Simulation summary

When the reaction Co(Me-amd)2* → Co(Me-amd)* + Me-amd* on Si-terminated CoSi2(111) precovered with 16.1 Si per nm² (1.49 nm² cell, Me-amd: N,N'-dimethylacetamidinate) is calculated with harmonic transition-state theory on rev-vdW-DF2 (remark: this method missed its lab check on clean surfaces' barriers; the saddle has no imaginary mode on a rigid slab; may be too fast, as any rise to the separated fragments isn't counted), the log10 of the forward rate constant in s⁻¹ at 200 °C is 4.9, the log10 of the forward rate constant in s⁻¹ at 300 °C is 6.3, the log10 of the forward rate constant in s⁻¹ at 400 °C is 7.3 and the log10 of the reaction probability per incident gas molecule at 300 °C is 0.0. We ran harmonic transition-state theory on RPBE//rev-vdW-DF2 on the reaction Sc(acac)3* → Sc(CH3C(O)CHC(CH2)O)(acac)2* + H* on Al/Sc-terminated Al3Sc(111) precovered with 10.3 Sc per nm² (2.03 nm² cell, acac: acetylacetonate) (remark: the surface itself rearranges; it may split as it lands; may be too fast, as any rise to the separated fragments isn't counted) and found that its log10 of the forward rate constant in s⁻¹ at 200 °C is 7.0, its log10 of the forward rate constant in s⁻¹ at 300 °C is 8.0 and its log10 of the forward rate constant in s⁻¹ at 400 °C is 8.8. We ran harmonic transition-state theory on optB88-vdW//rev-vdW-DF2 on MoOF4* → MoF4* + O* on Mo(110) already carrying 3.6 × 10¹⁴ C2H5/cm² (periodic surface cell of 1.12 square nanometres) (remark: the same calculation in rev-vdW-DF2 missed its lab check on clean surfaces' barriers; the layer rearranges into a higher form than its reference, and a lower one may exist; it may split as it lands; may be too fast, as any rise to the separated fragments isn't counted) and found that its log10 of the forward rate constant in s⁻¹ at 200 °C is 10.8, its log10 of the forward rate constant in s⁻¹ at 300 °C is 11.2 and its log10 of the forward rate constant in s⁻¹ at 400 °C is 11.4. We ran harmonic transition-state theory on rev-vdW-DF2 on the splitting of SiF2N(CH3)2* into N(CH3)2* and SiF2* on the Mo5Si3(110) surface with silicon as the outermost layer (remark: this method missed its lab check on barriers) and found that its log10 of the forward rate constant in s⁻¹ at 200 °C is 6.3, its log10 of the forward rate constant in s⁻¹ at 300 °C is 7.7, its log10 of the forward rate constant in s⁻¹ at 400 °C is 8.7 and its log₁₀(k_−1/s⁻¹), reverse step, per site with θ = 1 for each reacting adsorbate, T = 300 °C is 4.5. We ran harmonic transition-state theory on rev-vdW-DF2 on the reaction Ru(EtCp)2* → Ru(cyclo[C(CHCH3)CHCHCHCH])(EtCp)* + H* on Al-terminated RuAl(100) precovered with 22.3 Ru per nm² (1.61 nm² cell) (remark: this method missed its lab check on clean surfaces' barriers; an adsorbate's ring lies on the surface, and has nearly left its metal; it may split as it lands; the search may have missed a lower arrangement of the layer; may be too fast, as any rise to the separated fragments isn't counted) and found that its log10 of the forward rate constant in s⁻¹ at 200 °C is 12.7, its log10 of the forward rate constant in s⁻¹ at 300 °C is 12.7 and its log10 of the forward rate constant in s⁻¹ at 400 °C is 12.8. We ran harmonic transition-state theory on r2SCAN+rVV10//rev-vdW-DF2 on the reaction Cu(Me-amd)* → Cu(CH3NC(CH3)NCH2)* + H* on Al-terminated θ-CuAl2(001) precovered with 21.9 Cu per nm² (1.46 nm² cell, Me-amd: N,N'-dimethylacetamidinate) (remark: the same calculation in rev-vdW-DF2 missed its lab check on clean surfaces' barriers; the surface itself rearranges; the layer rearranges into a lower form than its reference; an adsorbed state may be short-lived; the layer has a lower arrangement that the search missed; counts from the reactant's rearranged layer; the top may be too high, as its layer is in a higher form than the reactant's; the layer is metastable; may be too fast, as any rise to the separated fragments isn't counted) and found that its log10 of the forward rate constant in s⁻¹ at 200 °C is 2.2, its log10 of the forward rate constant in s⁻¹ at 300 °C is 4.0 and its log10 of the forward rate constant in s⁻¹ at 400 °C is 5.3. When the step cyclo[C(CH3)(SiI)CHCHCHCH]* → (C5H4CH3)* + SiI* on Si-terminated HfSi(210) (axes b < c < a) is calculated with harmonic transition-state theory on optB88-vdW//rev-vdW-DF2 (remark: the same calculation in rev-vdW-DF2 missed its lab check on barriers), the log10 of the forward rate constant in s⁻¹ at 200 °C is 7.3, the log10 of the forward rate constant in s⁻¹ at 300 °C is 8.3, the log10 of the forward rate constant in s⁻¹ at 400 °C is 9.0 and the log₁₀(k_−1/s⁻¹), reverse step, per site with θ = 1 for each reacting adsorbate, T = 300 °C is 4.8. When the reaction SiF3CH3* → SiF2CH3* + F* on Mo/Si-terminated tetragonal MoSi2(110) is calculated with harmonic transition-state theory on RPBE//rev-vdW-DF2 (remark: DFT didn't follow the whole path; the reactant is unbound in this method, so this means little), the log10 of the forward rate constant in s⁻¹ at 200 °C is 2.4, the log10 of the forward rate constant in s⁻¹ at 300 °C is 4.2 and the log10 of the forward rate constant in s⁻¹ at 400 °C is 5.4. We ran harmonic transition-state theory on rev-vdW-DF2 on the reaction AlH2Br* → AlH2* + Br* on Al-terminated D023-ZrAl3(110) (remark: this method missed its lab check on barriers) and found that its log10 of the forward rate constant in s⁻¹ at 200 °C is 10.6, its log10 of the forward rate constant in s⁻¹ at 300 °C is 11.0, its log10 of the forward rate constant in s⁻¹ at 400 °C is 11.3, its log₁₀(k_−1/s⁻¹), reverse step, per site with θ = 1 for each reacting adsorbate, T = 300 °C is 11.0 and its log10 of the reaction probability per incident gas molecule at 300 °C is 0.0. When the reaction SiH3N(CH3)2* → N(CH3)2* + SiH3* on Si-terminated IrSi(011) (axes b < a < c) precovered with 3.8 N(CH3)2 per nm² (periodic surface cell of 1.57 square nanometres) is calculated with harmonic transition-state theory on optB88-vdW//rev-vdW-DF2 (remark: the same calculation in rev-vdW-DF2 missed its lab check on clean surfaces' barriers; the layer rearranges into a higher form than its reference, and a lower one may exist; it may split as it lands; only an estimate, as no saddle converged; may be too fast, as any rise to the separated fragments isn't counted), the log10 of the forward rate constant in s⁻¹ at 200 °C is 8.4, the log10 of the forward rate constant in s⁻¹ at 300 °C is 9.1 and the log10 of the forward rate constant in s⁻¹ at 400 °C is 9.6. We ran harmonic transition-state theory on rev-vdW-DF2 on the reaction CH3CH2CH2CH2* → CH3CH2CH2CH* + H* on Al-terminated Ni2Al3(10-11) (remark: this method missed its lab check on barriers) and found that its log10 of the forward rate constant in s⁻¹ at 200 °C is -0.5, its log10 of the forward rate constant in s⁻¹ at 300 °C is 1.8, its log10 of the forward rate constant in s⁻¹ at 400 °C is 3.5 and its log₁₀(k_−1/s⁻¹), reverse step, per site with θ = 1 for each reacting adsorbate, T = 300 °C is 0.8. When the reaction Ni(CH2CHCH2)(Cp)* + H* → Ni(CH2CHCH2)* + CpH* on Ni/Si-terminated NiSi(010) (axes b < a < c) is calculated with harmonic transition-state theory on rev-vdW-DF2 (remark: this method missed its lab check on barriers; the saddle is only one stage's, and another may be higher; DFT didn't follow the whole path), the lg(kf/s⁻¹) at 200 °C, site-normalised, unit coverages is 1.0, the lg(kf/s⁻¹) at 300 °C, site-normalised, unit coverages is 3.1, the lg(kf/s⁻¹) at 400 °C, site-normalised, unit coverages is 4.6 and the log₁₀(k_−1/s⁻¹), reverse step, per site with θ = 1 for each reacting adsorbate, T = 300 °C is -10.9.